Calculated properties

Crystal	Space group	System	experiment	Theory	Result
BaAuZnIn	R3m	-	-	optB88-vdW	density of states N(E) averaged over approximately EF ± 0.2 eV 0.787 states/eV per atom; mean Fermi speed 3.920 10⁵ m/s
Sc3NiGa3Si2	P-62m	-	-	r2SCAN	density of states N(E) averaged over approximately EF ± 0.2 eV 0.432 states/eV per atom
Sc2GeTe	R3m	-	-	MS0	density of states N(E) averaged over approximately EF ± 0.2 eV 0.206 states/eV per atom; mean Fermi speed 4.285 10⁵ m/s
TiCu3Al2	P4/mmm	-	-	WC	density of states N(E) averaged over approximately EF ± 0.2 eV 0.388 states/eV per atom; spin polarisation of the electronic states near the Fermi level 0.90 %; maximum site-projected spin moment 0.478 Bohr magnetons
InGa3PSb3	Amm2	-	-	r2SCAN	density of states N(E) averaged over approximately EF ± 0.2 eV 0.051 states/eV per atom
YAlGa	P-6m2	-	-	HSE06	density of states N(E) averaged over approximately EF ± 0.2 eV 0.388 states/eV per atom; mean Fermi speed 7.067 10⁵ m/s
Zr2GaN	P63/mmc	-	-	r2SCAN	density of states N(E) averaged over approximately EF ± 0.2 eV 0.316 states/eV per atom
PdAuCuIn	Pmmm	-	-	HSE06	density of states N(E) averaged over approximately EF ± 0.2 eV 0.308 states/eV per atom; mean Fermi speed 8.969 10⁵ m/s
Y3Zn2Si	P4/mmm	with the lattice vectors of Y3Zn2Ga	-	GAM	density of states N(E) averaged over approximately EF ± 0.2 eV 0.768 states/eV per atom
MoRuIrO6	P3m1	(0001)-plane biaxial strain: +1%	-	r2SCAN+SOC	density of states N(E) averaged over approximately EF ± 0.2 eV 0.259 states/eV per atom; maximum site-projected spin moment 1.737 Bohr magnetons; max. abs. orbital moment on a single atom 0.060 Bohr magnetons
IrSi2	P-62m	-	-	HSE06	density of states N(E) averaged over approximately EF ± 0.2 eV 0.460 states/eV per atom
CuAuZnPbSe4	I-4	on the lattice of CuAuZnGeSe4	-	PBEsol	density of states N(E) averaged over approximately EF ± 0.2 eV 0.288 states/eV per atom
ordered Zr0.5Ti0.5Si	P21/m	-	-	r2SCAN	density of states N(E) averaged over approximately EF ± 0.2 eV 0.279 states/eV per atom; total-energy difference E − E_Pmn21 17.23 meV per atom
Heusler Co2MnGa	Fm-3m	-	ordered moment = 3 μB (L21, for Mn)	HISS	density of states N(E) averaged over approximately EF ± 0.2 eV 0.216 states/eV per atom; spin polarisation of the electronic states near the Fermi level 3.91 %; maximum site-projected spin moment 4.205 Bohr magnetons
C49 HfSi2	Cmcm	(010)-plane biaxial strain: +1%	-	rev-vdW-DF2	density of states N(E) averaged over approximately EF ± 0.2 eV 0.259 states/eV per atom
ordered Ta0.6Nb0.4	I4/mmm	-	-	HSE06	density of states N(E) averaged over approximately EF ± 0.2 eV 1.173 states/eV per atom